Task: estimate the r2SCAN meta-GGA result for FeCo2 (P4/mmm).
Answer: largest atomic magnetic moment 3.02 μ_B, spontaneous magnetization 2.29 T, magnitude of the spin polarization at the Fermi level 63 % and energy of the lowest non-ferromagnetic order relative to the ferromagnetic state 278 meV per magnetic atom

Task: estimate the r2SCAN meta-GGA result for Ti2VPt5 (P4/mmm).
Answer: largest atomic magnetic moment 1.77 μ_B, spontaneous magnetization 0.00 T, magnitude of the spin polarization at the Fermi level 0.00 % and energy of the lowest non-ferromagnetic order relative to the ferromagnetic state -19 meV per magnetic atom

Task: estimate the r2SCAN meta-GGA result for Co2Ge (Pnma).
Answer: largest atomic magnetic moment 1.20 μ_B, spontaneous magnetization 0.58 T, magnitude of the spin polarization at the Fermi level 45 % and energy of the lowest non-ferromagnetic order relative to the ferromagnetic state 5 meV per magnetic atom

Q: What does r2SCAN meta-GGA give for Ti4Ir3 (I4/mmm) (remark: the magnetic order is undecided)?
A: The largest atomic magnetic moment is 0.17 μ_B, the spontaneous magnetization is 0.07 T, the magnitude of the spin polarization at the Fermi level is 16 % and the energy of the lowest non-ferromagnetic order relative to the ferromagnetic state is 1 meV per magnetic atom.

Task: estimate the r²SCAN+U result for LiMo2O4 (Imma).
Answer: largest atomic magnetic moment 1.68 μ_B, spontaneous magnetization 0.00 T and energy of the lowest non-ferromagnetic order relative to the ferromagnetic state -104 meV per magnetic atom

Q: What does HSE06 hybrid DFT give for trirutile Cr2WO6?
A: The largest atomic magnetic moment is 2.43 μ_B, the spontaneous magnetization is 0.00 T and the energy of the lowest non-ferromagnetic order relative to the ferromagnetic state is -15 meV per magnetic atom.
Experimentally, it has an ordered moment of 2.14 μB (for Cr, 4.2 K).

Q: What does r²SCAN+U give for MnCO3 (P2/c)?
A: The largest atomic magnetic moment is 4.28 μ_B, the spontaneous magnetization is 0.00 T and the energy of the lowest non-ferromagnetic order relative to the ferromagnetic state is -8 meV per magnetic atom.
Experiment gives MnCO3 (calcite, R-3c) an ordered moment of 5 μB (for Mn).

Task: estimate the HSE06 hybrid DFT result for SmCrTeO6 (P-31c) (remark: 4f moments left out).
Answer: largest atomic magnetic moment 2.45 μ_B, spontaneous magnetization 0.00 T and energy of the lowest non-ferromagnetic order relative to the ferromagnetic state -4 meV per magnetic atom

Q: What does r2SCAN meta-GGA give for ZrFeSi (Pnma)?
A: The largest atomic magnetic moment is 2.35 μ_B, the spontaneous magnetization is 0.51 T, the magnitude of the spin polarization at the Fermi level is 44 % and the energy of the lowest non-ferromagnetic order relative to the ferromagnetic state is 26 meV per magnetic atom.

Q: What does r2SCAN meta-GGA give for MnCo7 (Fm-3m)?
A: The largest atomic magnetic moment is 3.31 μ_B, the spontaneous magnetization is 2.07 T, the magnitude of the spin polarization at the Fermi level is 57 % and the energy of the lowest non-ferromagnetic order relative to the ferromagnetic state is 123 meV per magnetic atom.

Task: estimate the r2SCAN meta-GGA result for Mn3Ni5 (Cmmm).
Answer: largest atomic magnetic moment 3.59 μ_B, spontaneous magnetization 0.75 T, magnitude of the spin polarization at the Fermi level 52 % and energy of the lowest non-ferromagnetic order relative to the ferromagnetic state -23 meV per magnetic atom

Task: estimate the r2SCAN meta-GGA result for Ba3AlO5 (I4/mcm).
Answer: largest atomic magnetic moment 0.43 μ_B, spontaneous magnetization 0.08 T, magnitude of the spin polarization at the Fermi level 100 % and energy of the lowest non-ferromagnetic order relative to the ferromagnetic state 16 meV per magnetic atom

Task: estimate the r2SCAN meta-GGA result for YReFe11 (Imm2).
Answer: largest atomic magnetic moment 2.97 μ_B, spontaneous magnetization 1.83 T, magnitude of the spin polarization at the Fermi level 18 % and energy of the lowest non-ferromagnetic order relative to the ferromagnetic state 51 meV per magnetic atom

Task: estimate the r2SCAN meta-GGA result for YMn4B4 (P2/c).
Answer: largest atomic magnetic moment 2.16 μ_B, spontaneous magnetization 0.00 T, magnitude of the spin polarization at the Fermi level 0.00 % and energy of the lowest non-ferromagnetic order relative to the ferromagnetic state -8 meV per magnetic atom

Q: What does r2SCAN meta-GGA give for Zr3Co8Cu (R3m)?
A: The largest atomic magnetic moment is 1.70 μ_B, the spontaneous magnetization is 0.70 T, the magnitude of the spin polarization at the Fermi level is 49 % and the energy of the lowest non-ferromagnetic order relative to the ferromagnetic state is 13 meV per magnetic atom.

Task: estimate the r2SCAN meta-GGA result for NaRh2O4 (Pnma) (remark: the magnetic order is undecided).
Answer: largest atomic magnetic moment 0.27 μ_B, spontaneous magnetization 0.16 T, magnitude of the spin polarization at the Fermi level 46 % and energy of the lowest non-ferromagnetic order relative to the ferromagnetic state 2 meV per magnetic atom